Task: estimate the vdW-DF-C09 result for the (100) surface of Zr5TiC6 (C2/m) (6.9 Å film).
Answer: work function 3.6 eV

Q: What does DFT-PBEsol give for the (100) surface of LaSc2Rh9 (C2/m) (4.2 Å film)?
A: The work function is 4.5 eV.

Task: estimate the DFT-HSE06 result for a (101̄0)-oriented film of Ti₂Rh₃Cu (≈7-Å-thick layer, film plane {211} in the underlying cubic frame, outermost Cu exchanged for Ag).
Answer: work function 4.0 eV

Q: What does DFT-PBEsol give for a (001) film of PtCu4 (about 7 Å thick)?
A: The work function is 4.9 eV.

Q: What does DFT-PBEsol give for the (100) Co₂Pd₂Ni₃ surface (Imm2) (5.1 Å thick film)?
A: The work function is 4.6 eV.

Q: What does DFT-HSE06 give for the (101̄0) YAu₄Zn₃ surface (R3̄m) (6.4 Å thick film)?
A: The work function is 4.1 eV.

Task: estimate the vdW-DF-cx result for the (11-20) surface of RhPt3 (R-3m) (6.9 Å film).
Answer: work function 4.9 eV

Q: What does vdW-DF3-opt1 give for the (100) NbNiGe surface (Pnma) (12.5 Å thick film)?
A: The work function is 4.9 eV.